crystal; space group; system; functional; remark; result; lab value
LiSbSe2; #11; (010) face, 17.2 Å thin film; HSE06@PBE; doubtful: the step to a band edge, which was taken from another method's bands, may not hold here; electron affinity (EA) 4.40 eV; -
zirconium pentatelluride (ZrTe5); #63; -; PBE+D3(BJ); -; ΔHf -0.47 eV per atom; -
Hg3Zn3Se3Te2S; P31m, no. 157; boron on the zinc site, 1 out of 9; PBE+D3(BJ); doubtful: it includes the strain energy of another functional's geometry; energy of substitution 2.85 eV; -
α-germanium telluride; -; neutral Ge_{Te} defect, 32-atom host supercell, Te-rich regime; MACE-MPA-0 (machine-learned potential); -; formation energy 1.49 eV; -
alumina (Al2O3); #148; (11-20) face, 4.8 Å thin film; HSE06@PBE; -; calculated minimum vertical band gap 5.199 eV; bulk Al2O3 (α, R-3c): band gap 8.8 eV (direct)
Pt4Tl2Bi3I3; Cm; -; r2SCAN+D3(BJ); doubtful: the gap is so narrow that the bands may be crossed or inverted; calculated minimum vertical band gap 0.534 eV; -
delta-AuSn; #194; (10-10) face, 18.8 Å thin film; LDA; doubtful; density of states N(E) averaged over approximately EF ± 0.2 eV 0.349 states/eV per atom; -
molybdenum (Mo); -; (001)-oriented film, ~8 Å thick, outermost Mo replaced by W; PBEsol; -; "⟨dNN⟩ 2.641 Å; thickness d from the bottommost to the topmost atom 5.989 Å; substituent–host NN distance in the slab 2.619 Å"; -
LaPtGe; I41md; (110) surface, 7.5 Å film; PBE; -; density of states N(E) averaged over approximately EF ± 0.2 eV 0.721 states/eV per atom; -
half-Heusler NiMnSb; F-43m; Pb substituting for Sb, 1 in 8; PBEsol; -; "unit cell dimension a 5.827 Å; doped-site bond distance d_avg, averaged over the 4 nearest neighbours 2.585 Å; volumetric strain based on volume per atom 0.348 %"; -
Ta3NbC4; #187; Cl_{C} defect (next to 5 Ta), substituted fraction x = 1/16; LDA; -; density of states N(E) averaged over approximately EF ± 0.4 eV 0.381 states/eV per atom; -
Sr2ZrTiO6; I4/m; (100) surface, 11.4 Å film; PBE; -; "⟨dNN⟩ 2.058 Å; film thickness (nucleus to nucleus) 10.53 Å; closest atom–atom distance 1.774 Å"; -
B2 TiZn; Pm-3m; (110) surface, 6.6 Å film; WC; -; calculated Eg 0.00 eV; -
4H-germanium; -; (0001) face, H-terminated 6.7 Å slab; PBE; -; E_surf with the bulk solid and H2 molecules as reference states 0.247 J/m2; -
TiAu4; #87; -; LDA; doubtful; density of states N(E) averaged over approximately EF ± 0.4 eV 0.484 states/eV per atom; -
MgH2O2; -; Li_{Mg} defect in a sheet, substituted fraction x = 1/7; PBEsol; -; "unit cell dimension a 3.126 Å; thickness d from the bottommost to the topmost atom 4.049 Å; doped-site bond distance d_avg, averaged over the 6 nearest neighbours 2.142 Å; relative variation of the area per atom -0.752 %"; -
SnGeTe2; #8; (010) face, 4.3 Å thin film; HSE06; -; ionization energy 4.60 eV; -
W2SSe3; #12; -; GFN1-xTB (tight binding); -; "calculated widest DOS gap near the Fermi level EF 1.379 eV; calculated energy separation between the highest filled and lowest empty states 1.379 eV"; -
W6C5; #12; (010) face, 9.1 Å thin film; PBEsol; -; density of states N(E) averaged over approximately EF ± 0.2 eV 0.475 states/eV per atom; -
zirconia (ZrO2); #29; (100) face, 7.9 Å thin film; PBEsol; doubtful: the cells may differ in a second way, such as a distortion that only some of them made, so their differences needn't come from the stated change; calculated Eg 3.59 eV; ZrO2 (phase not stated): band gap 5.8 eV (gate oxide)
MgHg2S2Se; #156; (11-20) face, 6.4 Å thin film; HSE06@PBE; -; calculated minimum vertical band gap 2.137 eV; -
LiOH; P4/nmm; sheet, 1 layer; SevenNet-l3i5+D3(BJ) (machine-learned potential); -; cleavage energy Ecl 0.47 J/m2; -
BiSbSeTe2; R3m; sheet, 2 layers; HSE06@PBE; doubtful; electron affinity (EA) 4.42 eV; -
BiSbTe3; #160; isolated sheet, 2 monolayers; PBE+D3(BJ); -; directional harmonic mean hole mass ⟨1/mh*⟩⁻¹ 0.229 m_0; -
Ge5Si; #44; (100) face, H-terminated 4.0 Å slab; LDA; -; E_surf with the bulk solid and H2 molecules as reference states 0.121 J/m2; -
WMoS4; #8; -; r2SCAN+rVV10; -; calculated minimum vertical band gap 1.719 eV; Mo0.5W0.5S2 (alloy, P63/mmc): smallest direct gap 1.86 eV (300 K, A exciton transition energy, exciton binding not added)
rutile molybdenum dioxide; -; (001) face, 6.3 Å thin film; RPBE; -; calculated Eg 0.00 eV; -
Cs12O2Br5Cl3; R32; -; PBE; doubtful: it includes the strain energy of another functional's geometry; ΔHf -1.64 eV per atom; -
VSnSe4; #12; -; LDA; -; net magnetization 0.11 μB per atom; -
RuNi; #123; (110) face, 10.9 Å thin film; r²SCAN; -; calculated Eg 0.00 eV; -
L12 Pt3Cd; -; -; r²SCAN; -; density of states N(E) averaged over approximately EF ± 0.4 eV 0.780 states/eV per atom; -
SrPtAs; #194; (11-20) face, 4.2 Å thin film; LDA; -; density of states N(E) averaged over approximately EF ± 0.4 eV 0.571 states/eV per atom; -